Computed values

[PBEsol] Ca2MgHgN2I2 (Cmm2): D_calc = 4.746 g/cm³, average nearest-neighbor distance ⟨dNN⟩ = 2.342 Å, cell parameter a = 7.651 Å, lattice parameter b = 8.051 Å, cell length c = 6.668 Å, mean Hg-site bond distance (CN = 2) = 2.119 Å
[PBEsol] trigonal In2CS (P3m1, No. 156) (remark: doubtful): D_calc = 5.517 g/cm³
[PBEsol] monoclinic Ti5TaC6 (C2/m, No. 12): D_calc = 6.734 g/cm³, average nearest-neighbor distance ⟨dNN⟩ = 2.151 Å, cell parameter a = 5.296 Å, lattice parameter b = 9.177 Å, cell length c = 5.299 Å, interaxial angle β in the conventional cell = 109.5 deg
[PBEsol] cubic Ba2ZrSnO6 (Fm-3m, No. 225): D_calc = 6.742 g/cm³, average nearest-neighbor distance ⟨dNN⟩ = 2.244 Å, cell parameter a = 8.301 Å, mean Zr-site bond distance (CN = 6) = 2.081 Å
[PBE] orthorhombic La3Mo2N3O4 (Immm, No. 71): D_calc = 7.176 g/cm³, average nearest-neighbor distance ⟨dNN⟩ = 2.155 Å, cell parameter a = 4.002 Å, lattice parameter b = 4.029 Å, cell length c = 20.51 Å, mean Mo-site bond distance (CN = 5) = 1.994 Å
[LDA] MoCo2Al (Fm-3m), +1.5% uniaxial strain along [001]: D_calc = 8.367 g/cm³, average nearest-neighbor distance ⟨dNN⟩ = 2.495 Å, shortest Al nearest-neighbour distance = 2.495 Å, longest Al bond length in the first coordination shell = 2.495 Å, mean transverse strain ε_trans = -0.795 %
[PBEsol] orthorhombic PtNiGe (Pmn21, No. 31): D_calc = 13.03 g/cm³, average nearest-neighbor distance ⟨dNN⟩ = 2.363 Å, cell parameter a = 3.551 Å, lattice parameter b = 6.467 Å, cell length c = 7.246 Å, mean first-shell distance at the Pt site = 2.747 Å
[PBE] Hg2SSe (R-3m): D_calc = 9.232 g/cm³, average nearest-neighbor distance ⟨dNN⟩ = 2.827 Å, cell parameter a = 4.019 Å, cell length c = 19.76 Å, mean Hg-site bond distance (CN = 6) = 2.846 Å
[PBE] HfSi5C6 (P3m1): D_calc = 4.756 g/cm³, average nearest-neighbor distance ⟨dNN⟩ = 1.921 Å, cell parameter a = 3.159 Å, cell length c = 15.79 Å, mean Hf-site bond distance (CN = 4) = 2.114 Å
[r²SCAN] tetragonal CdTe (cadmium telluride) (I4/mmm, No. 139): D_calc = 7.074 g/cm³, average nearest-neighbor distance ⟨dNN⟩ = 3.040 Å, cell parameter a = 4.299 Å, cell length c = 6.097 Å, d_min(Cd–any atom) = 3.040 Å [measured: CdTe (cubic, F-43m): density = 5.85 g/cm³]
[r²SCAN] vacancy-ordered double perovskite cesium tin(IV) chloride, (001)-plane biaxial strain: -1.2%: D_calc = 3.489 g/cm³, average nearest-neighbor distance ⟨dNN⟩ = 2.723 Å, shortest Cs nearest-neighbour distance = 3.667 Å, longest Cs bond length in the first coordination shell = 3.707 Å, (001) out-of-plane strain = 1.129 %
[PBEsol] cubic K3RbNa4S4 (P-43m, No. 215): D_calc = 2.023 g/cm³, average nearest-neighbor distance ⟨dNN⟩ = 3.025 Å, cell parameter a = 7.029 Å, mean S-site bond distance (CN = 8) = 3.044 Å
[PBEsol] monoclinic ordered PbTe0.5S2.5 (C2/c, No. 15): D_calc = 5.889 g/cm³, average nearest-neighbor distance ⟨dNN⟩ = 2.513 Å, cell parameter a = 14.51 Å, lattice parameter b = 7.025 Å, cell length c = 9.731 Å, interaxial angle β in the conventional cell = 127.0 deg
[PBEsol] orthorhombic GeSc2SeTe3 (Imm2, No. 44): D_calc = 5.540 g/cm³, average nearest-neighbor distance ⟨dNN⟩ = 2.792 Å, cell parameter a = 5.704 Å, lattice parameter b = 5.725 Å, cell length c = 11.46 Å, mean Sc-site bond distance (CN = 6) = 2.846 Å
[PBE] trigonal CuZnO2 (P3m1, No. 156): D_calc = 5.521 g/cm³, average nearest-neighbor distance ⟨dNN⟩ = 1.970 Å, cell parameter a = 3.236 Å, cell length c = 5.336 Å, mean Cu-site bond distance (CN = 4) = 1.987 Å
[LDA] fcc palladium: D_calc = 12.44 g/cm³, average nearest-neighbor distance ⟨dNN⟩ = 2.719 Å, cell parameter a = 3.845 Å, mean Pd-site bond distance (CN = 12) = 2.719 Å [measured: density = 12.02 g/cm³ (at STP), a = 3.89 Å (fcc)]